First-principles data

formula; symmetry; functional; result
Na2SO4·8H2O; P-1; r2SCAN+rVV10; "electron effective mass along an axis tilted 13 degrees from [10−1] 0.51 m_e; electron effective mass along an axis tilted 23 degrees from [01−1] 0.53 m_e; electron effective mass along an axis tilted 17 degrees from [111] 0.54 m_e"
triclinic Hg2(H4TeO6)(H6TeO6)·2H2O; P-1; DFT-r2SCAN; r2SCAN band gap without spin-orbit coupling 3.50 eV